{"compound": "wurtzite Al0.86Sc0.14N(0001) film sandwiched between Nb-terminated NbN(111) electrodes under short-circuit conditions", "system": "film thickness 8 cation planes, less abundant cation ordered in zigzag chains, rock-salt-structured NbN strained in-plane to match the film, atomically sharp interfaces, single-domain state", "method": "PBEsol on r2SCAN+rVV10 geometries", "remark": "not checked against measurements", "normal component of the electric field within the film (negative if directed against the polarisation) [MV/cm]": 5.1}
{"compound": "a shorted capacitor of tetragonal (P4mm) PbTiO3 (001) on SrO-ended SrRuO3(001) and under Au(001)", "system": "17 cation planes thick, ending in TiO2, cubic perovskite SrRuO3 and fcc Au strained to fit the film, abrupt single-domain model, polarized away from the top interface", "method": "PBEsol on r2SCAN+rVV10 geometries", "remark": "not checked against measurements; the top electrode is strained by up to 5.7%; sensitive to the k-mesh; carriers spilled into the film in r2SCAN+rVV10, so barriers and fields reflect a pinned band edge, not the interface", "normal component of the electric field within the film (negative if directed against the polarisation) [MV/cm]": -3.5}
{"compound": "a shorted capacitor of wurtzite AlN (0001) between Pt(111) electrodes", "system": "8 cation planes thick, fcc Pt strained to fit the film, abrupt single-domain model, with 1/3 N added for each outermost cation at its top interface, polarized away from the top interface", "method": "r2SCAN+rVV10", "remark": "not checked against measurements; an electrode reconstructed", "normal component of the electric field within the film (negative if directed against the polarisation) [MV/cm]": 5.3}
{"compound": "slab of Pca2_1 Hf0.5Zr0.5O2(111) in contact on both sides with the (111) surface of short-circuited platinum electrodes", "system": "6 cation planes thick, ordered alloy, fcc Pt strained to fit the film, abrupt single-domain model, polarization counted from cubic fluorite, with Al in place of all the outermost cations and 1/2 O removed for each outermost cation at its top interface, polarized away from the top interface", "method": "LDA on r2SCAN+rVV10 geometries", "remark": "not checked against measurements; an electrode reconstructed", "normal component of the electric field within the film (negative if directed against the polarisation) [MV/cm]": -0.5}
{"compound": "Mo(110)/wz-Al0.67Sc0.33N(0001)/Mo(110) heterostructure under short-circuit conditions", "system": "8 cation planes thick, ordered alloy with zigzag chains of the rarer cation, bcc Mo strained to fit the film, single domain, with Si in place of all the outermost cations at its top interface, polarized away from the top interface", "method": "PBEsol on r2SCAN+rVV10 geometries", "remark": "not checked against measurements; an interface reacted", "normal component of the electric field within the film (negative if directed against the polarisation) [MV/cm]": 3.0}
{"compound": "shorted metal-ferroelectric-metal structure of Pca2_1 ZrO2(001) with Ti-terminated TiN(111) as top and bottom electrodes", "system": "8 cation planes thick, rock-salt TiN strained to fit the film, abrupt single-domain model, polarization counted from cubic fluorite, with 1/2 O removed and 1/2 F added for each outermost cation at its top interface, polarized away from the top interface", "method": "TASK on r2SCAN+rVV10 geometries", "remark": "not checked against measurements; a band edge is near the Fermi level in r2SCAN+rVV10, so carriers may spill into the film", "normal component of the electric field within the film (negative if directed against the polarisation) [MV/cm]": -4.4}
{"compound": "wurtzite Zn0.67Mg0.33O(0001) film sandwiched between Al-terminated CoAl(001) electrodes under short-circuit conditions", "system": "film 8 cation planes thick, ordered alloy with zigzag chains of the rarer cation, CsCl-type CoAl electrodes strained to fit it, single polarization domain", "method": "r2SCAN+rVV10", "remark": "not checked against measurements; an interface reacted; sensitive to the k-mesh; carriers spilled into the film in r2SCAN+rVV10, so barriers and fields reflect a pinned band edge, not the interface", "normal component of the electric field within the film (negative if directed against the polarisation) [MV/cm]": -0.9}
{"compound": "polar tetragonal (P4mm) KNbO3(001) slab between the (001) faces of two short-circuited silver electrodes", "system": "17 cation planes thick, ending in NbO2, fcc Ag strained to fit the film, started as one domain, polarity named as it started", "method": "r2SCAN+rVV10", "remark": "not checked against measurements; the film split into two opposed domains, so its polarization and field are only means; sensitive to the k-mesh; carriers spilled into the film in r2SCAN+rVV10, so barriers and fields reflect a pinned band edge, not the interface; rough, as the potential in the film isn't linear", "normal component of the electric field within the film (negative if directed against the polarisation) [MV/cm]": 0.1}
{"compound": "ferroelectric o-phase (Pca21) Hf0.5Zr0.5O2 (001) layer between two grounded Mo (110) contacts", "system": "8 cation planes thick, ordered alloy, bcc Mo strained to fit the film, abrupt single-domain model, polarization counted from cubic fluorite, with Zn in place of all the outermost cations and 1 O removed for each outermost cation at its top interface, polarized toward the top interface", "method": "PBEsol on r2SCAN+rVV10 geometries", "remark": "not checked against measurements; the film became distorted at an interface", "normal component of the electric field within the film (negative if directed against the polarisation) [MV/cm]": 0.4}
{"compound": "wurtzite Al0.86Sc0.14N(0001) film sandwiched between V-terminated VN(111) electrodes under short-circuit conditions", "system": "film thickness 8 cation planes, less abundant cation ordered in zigzag chains, rock-salt-structured VN strained in-plane to match the film, atomically sharp interfaces, single-domain state", "method": "LDA on r2SCAN+rVV10 geometries", "remark": "not checked against measurements", "normal component of the electric field within the film (negative if directed against the polarisation) [MV/cm]": 4.7}
{"compound": "shorted metal-ferroelectric-metal structure of Pca2_1 Hf0.5Zr0.5O2(001) with W-terminated WN(0001) as top and bottom electrodes", "system": "8-cation-layer film, cation-ordered, WN electrodes (NiAs structure) strained to the film's lattice, monodomain, sharp interfaces, polarization referenced to the cubic fluorite phase", "method": "PBEsol on r2SCAN+rVV10 geometries", "remark": "not checked against measurements; the electrode is strained by up to 7.2%; sensitive to spin", "normal component of the electric field within the film (negative if directed against the polarisation) [MV/cm]": 0.8}
{"compound": "wurtzite Al0.67Sc0.33N(0001) film sandwiched between Ti-terminated TiN(111) electrodes under short-circuit conditions", "system": "8 cation planes thick, ordered alloy with zigzag chains of the rarer cation, rock-salt TiN strained to fit the film, abrupt single-domain model, with 1 N removed and 1 O added for each outermost cation at its top interface, polarized away from the top interface", "method": "r2SCAN+rVV10", "remark": "not checked against measurements; the electrode is strained by up to 5.6%", "normal component of the electric field within the film (negative if directed against the polarisation) [MV/cm]": 4.0}
{"compound": "wurtzite Al0.86Sc0.14N(0001) film sandwiched between Ta-terminated TaN(111) electrodes under short-circuit conditions", "system": "film thickness 8 cation planes, less abundant cation ordered in zigzag chains, rock-salt-structured TaN strained in-plane to match the film, atomically sharp interfaces, single-domain state", "method": "LDA on r2SCAN+rVV10 geometries", "remark": "not checked against measurements; an electrode reconstructed", "normal component of the electric field within the film (negative if directed against the polarisation) [MV/cm]": 0.9}
{"compound": "short-circuited CoSi2(001)/ZrO2(001)/CoSi2(001) capacitor with a ferroelectric Pca2_1 film and Si-terminated electrodes", "system": "tFE = 8 cation layers, CoSi2 (fluorite type) strained to match the FE, single domain, abrupt electrode/FE interfaces, P = 0 for cubic fluorite", "method": "TASK on r2SCAN+rVV10 geometries", "remark": "not checked against measurements", "normal component of the electric field within the film (negative if directed against the polarisation) [MV/cm]": 0.6}
{"compound": "FE PbZr0.5Ti0.5O3 (tetragonal, P4mm, (001) orientation) between the Ni-terminated faces of two NiAl(001) electrodes shorted together", "system": "17 cation planes thick, ending in PbO, ordered alloy, CsCl-type NiAl strained to fit the film, abrupt single-domain model", "method": "RPBE on r2SCAN+rVV10 geometries", "remark": "not checked against measurements", "normal component of the electric field within the film (negative if directed against the polarisation) [MV/cm]": -2.1}
{"compound": "ferroelectric o-phase (Pca21) ZrO2 (001) layer between two grounded Ta (110) contacts", "system": "abrupt single-domain model, 8 cation planes across the film, bcc Ta lattice-matched to the film by strain, cubic fluorite as the polarization reference", "method": "PBEsol on r2SCAN+rVV10 geometries", "remark": "not checked against measurements", "normal component of the electric field within the film (negative if directed against the polarisation) [MV/cm]": 2.4}